DFT results

| Crystal | Case | Method | Remark | Result |
|---|---|---|---|---|
| non-crystalline In–Ga–Zn oxide with [In]:[Ga]:[Zn] = 2:1:3 | O atom (neighbours Ga at 1.92 Å (which has 5 O), Zn at 1.94 Å (4 O), In at 2.10 Å (6 O)), pristine, quenched model 1, 1 eV broadening, energies calibrated against the measured ZnO peak | r2SCAN with a full core hole | such values missed their lab check; a learned potential made the glass | onset of the O K-edge absorption (where the cross-section reaches 0.25 Mb) 531.71 eV; centroid of the O K-edge absorption (over 528 to 548 eV) 538.59 eV; peak energy of the O K-edge absorption (1st of 4 peaks) 534.4 eV; peak energy of the O K-edge absorption (2nd of 4 peaks) 537.1 eV; peak energy of the O K-edge absorption (3rd of 4 peaks) 540.2 eV; peak energy of the O K-edge absorption (4th of 4 peaks) 543.2 eV |
| amorphous InGaZnO₄ quenched at 270 K/ps | O atom (neighbours Ga at 1.86 Å (which has 4 O), Ga at 1.88 Å (5 O), In at 2.22 Å (6 O)), pristine, quenched model 7, 1 eV broadening, energies calibrated against the measured ZnO peak | LAK with a full core hole on r2SCAN geometries | such values missed their lab check; a learned potential made the glass | onset of the O K-edge absorption (where the cross-section reaches 0.25 Mb) 532.48 eV; centroid of the O K-edge absorption (over 528 to 548 eV) 538.50 eV; peak energy of the O K-edge absorption (1st of 3 peaks) 534.5 eV; peak energy of the O K-edge absorption (2nd of 3 peaks) 539.4 eV; peak energy of the O K-edge absorption (3rd of 3 peaks) 546.1 eV |
| amorphous In-Ga oxide (In:Ga = 1:2) | O atom (neighbours Ga at 1.91 Å (which has 5 O), Ga at 1.93 Å (4 O), In at 2.21 Å (6 O), In at 2.35 Å (5 O); 2.06 Å from the defect) at an O vacancy (charge +2; the missing O was bonded to 1 In and 2 Ga; nearest metals In at 1.9 Å, Ga at 2.0 Å, Ga at 2.1 Å, In at 3.3 Å and In at 3.4 Å), 1 eV broadening, energy scale calibrated to ZnO's measured peak | r2SCAN with a full core hole | such values missed their lab check; a learned potential made the glass; includes a lasting rearrangement of the glass | onset of the O K-edge absorption (where the cross-section reaches 0.25 Mb) 532.57 eV; centroid of the O K-edge absorption (over 528 to 548 eV) 538.58 eV; peak energy of the O K-edge absorption (1st of 2 peaks) 534.6 eV; peak energy of the O K-edge absorption (2nd of 2 peaks) 536.8 eV |
| non-crystalline In–Ga–Zn oxide with [In]:[Ga]:[Zn] = 1:3:6 | O atom (neighbours Zn at 1.88 Å (which has 3 O), Ga at 1.94 Å (4 O), Zn at 2.04 Å (4 O), Zn at 2.22 Å (4 O); 2.75 Å from the defect) at an O vacancy (charge +2; the missing O was bonded to 4 Zn; nearest metals Zn at 2.1 Å, Zn at 2.6 Å, Zn at 2.8 Å, Zn at 2.9 Å and Ga at 3.5 Å), spectrum broadened by 1 eV, photon energies calibrated using the experimental ZnO peak | r2SCAN with half a core hole | such values missed their lab check; a learned potential made the glass | onset of the O K-edge absorption (where the cross-section reaches 0.25 Mb) 532.03 eV; centroid of the O K-edge absorption (over 528 to 548 eV) 538.71 eV; peak energy of the O K-edge absorption (1st of 3 peaks) 534.7 eV; peak energy of the O K-edge absorption (2nd of 3 peaks) 538.0 eV; peak energy of the O K-edge absorption (3rd of 3 peaks) 543.8 eV |
| non-crystalline In–Ga–Zn oxide with [In]:[Ga]:[Zn] = 2:3:1 | O atom (neighbours Ga at 1.95 Å (which has 5 O), In at 2.18 Å (6 O), In at 2.18 Å (6 O), In at 2.32 Å (5 O)), pristine, quenched model 4, 1 eV broadening, energies calibrated against the measured ZnO peak | r2SCAN with half a core hole | such values missed their lab check; a learned potential made the glass | onset of the O K-edge absorption (where the cross-section reaches 0.25 Mb) 531.76 eV; centroid of the O K-edge absorption (over 528 to 548 eV) 538.80 eV; peak energy of the O K-edge absorption (1st of 4 peaks) 533.3 eV; peak energy of the O K-edge absorption (2nd of 4 peaks) 537.3 eV; peak energy of the O K-edge absorption (3rd of 4 peaks) 539.1 eV; peak energy of the O K-edge absorption (4th of 4 peaks) 544.2 eV |
| In-Zn-O in the amorphous phase (In:Zn at. ratio 1:5) | O atom (neighbours Zn at 1.94 Å (which has 3 O), Zn at 2.00 Å (4 O), Zn at 2.00 Å (4 O), Zn at 2.09 Å (4 O); 2.35 Å from the defect) at an O vacancy (charge +2; the missing O was bonded to 4 Zn; nearest metals Zn at 2.0 Å, Zn at 2.4 Å, Zn at 2.4 Å, Zn at 2.5 Å and Zn at 3.2 Å), spectrum broadened by 1 eV, photon energies calibrated using the experimental ZnO peak | r2SCAN with half a core hole | such values missed their lab check; a learned potential made the glass; includes a lasting rearrangement of the glass | onset of the O K-edge absorption (where the cross-section reaches 0.25 Mb) 531.55 eV; centroid of the O K-edge absorption (over 528 to 548 eV) 538.68 eV; peak energy of the O K-edge absorption (1st of 3 peaks) 534.9 eV; peak energy of the O K-edge absorption (2nd of 3 peaks) 537.7 eV; peak energy of the O K-edge absorption (3rd of 3 peaks) 544.9 eV |
| amorphous In-Zn oxide (In:Zn = 5:1) | O atom (neighbours In at 2.10 Å (which has 5 O), In at 2.12 Å (5 O), In at 2.18 Å (6 O), In at 2.54 Å (6 O)), defect-free, quenched sample 4, 1 eV broadening, energy scale calibrated to ZnO's measured peak | r2SCAN with half a core hole | such values missed their lab check; a learned potential made the glass | onset of the O K-edge absorption (where the cross-section reaches 0.25 Mb) 531.21 eV; centroid of the O K-edge absorption (over 528 to 548 eV) 538.33 eV; peak energy of the O K-edge absorption (1st of 4 peaks) 533.3 eV; peak energy of the O K-edge absorption (2nd of 4 peaks) 536.9 eV; peak energy of the O K-edge absorption (3rd of 4 peaks) 538.9 eV; peak energy of the O K-edge absorption (4th of 4 peaks) 541.1 eV |
| Ga-Zn-O in the amorphous phase (Ga:Zn at. ratio 5:1) | O atom (of a hydroxyl; neighbours Ga at 1.85 Å (which has 4 O), Zn at 2.12 Å (4 O); H at 0.982 Å; 0.98 Å from the defect) at interstitial H (charge +1; as a hydroxyl; nearest metals Ga at 2.3 Å, Zn at 2.4 Å, Zn at 2.8 Å, Ga at 3.0 Å and Ga at 3.3 Å), spectrum broadened by 1 eV, photon energies calibrated using the experimental ZnO peak | LAK with a full core hole on r2SCAN geometries | such values missed their lab check; a learned potential made the glass | onset of the O K-edge absorption (where the cross-section reaches 0.25 Mb) 533.83 eV; centroid of the O K-edge absorption (over 528 to 548 eV) 539.32 eV; peak energy of the O K-edge absorption (1st of 2 peaks) 537.4 eV; peak energy of the O K-edge absorption (2nd of 2 peaks) 540.1 eV |
| amorphous In-Ga-Zn oxide (In:Ga:Zn = 1:3:2) | O atom (neighbours Ga at 1.84 Å (which has 4 O), Ga at 2.08 Å (5 O), In at 2.18 Å (6 O)), defect-free, quenched sample 6, 1 eV broadening, energy scale calibrated to ZnO's measured peak | LAK with a full core hole on r2SCAN geometries | such values missed their lab check; a learned potential made the glass | onset of the O K-edge absorption (where the cross-section reaches 0.25 Mb) 532.12 eV; centroid of the O K-edge absorption (over 528 to 548 eV) 538.22 eV; peak energy of the O K-edge absorption (the only peak) 534.2 eV |
| Ga-Zn-O in the amorphous phase (Ga:Zn at. ratio 2:1) | O atom (neighbours Ga at 1.86 Å (which has 4 O), Ga at 1.90 Å (4 O), Zn at 2.08 Å (4 O), Zn at 2.11 Å (4 O)), pristine, quenched model 2, 1 eV broadening, energies calibrated against the measured ZnO peak | r2SCAN with a full core hole | such values missed their lab check; a learned potential made the glass | onset of the O K-edge absorption (where the cross-section reaches 0.25 Mb) 532.98 eV; centroid of the O K-edge absorption (over 528 to 548 eV) 538.92 eV; peak energy of the O K-edge absorption (1st of 3 peaks) 534.5 eV; peak energy of the O K-edge absorption (2nd of 3 peaks) 537.0 eV; peak energy of the O K-edge absorption (3rd of 3 peaks) 545.5 eV |
| non-crystalline In–Ga–Zn oxide with [In]:[Ga]:[Zn] = 1:4:1 | O atom (neighbours Ga at 1.84 Å (which has 4 O), Zn at 1.88 Å (4 O), Ga at 1.93 Å (5 O)), pristine, quenched model 4, 1 eV broadening, energies calibrated against the measured ZnO peak | r2SCAN with half a core hole | such values missed their lab check; a learned potential made the glass | onset of the O K-edge absorption (where the cross-section reaches 0.25 Mb) 532.83 eV; centroid of the O K-edge absorption (over 528 to 548 eV) 539.29 eV; peak energy of the O K-edge absorption (1st of 4 peaks) 535.3 eV; peak energy of the O K-edge absorption (2nd of 4 peaks) 537.6 eV; peak energy of the O K-edge absorption (3rd of 4 peaks) 540.6 eV; peak energy of the O K-edge absorption (4th of 4 peaks) 546.3 eV |
| In-Ga-O in the amorphous phase (In:Ga at. ratio 1:5) | O atom (neighbours Ga at 1.82 Å (which has 4 O), Ga at 1.86 Å (4 O), In at 2.23 Å (6 O)), pristine, quenched model 3, 1 eV broadening, energies calibrated against the measured ZnO peak | r2SCAN with a full core hole | such values missed their lab check; a learned potential made the glass | onset of the O K-edge absorption (where the cross-section reaches 0.25 Mb) 532.72 eV; centroid of the O K-edge absorption (over 528 to 548 eV) 538.54 eV; peak energy of the O K-edge absorption (1st of 3 peaks) 534.7 eV; peak energy of the O K-edge absorption (2nd of 3 peaks) 537.8 eV; peak energy of the O K-edge absorption (3rd of 3 peaks) 539.7 eV |